At the r²SCAN+rVV10 level, the Hf$_\text{In}$ defect in zinc blende InP shows a shortest Hf–P bond length, q = +1 of 2.52 Å and an off-center displacement of Hf (charge state +1) of 0.07 Å.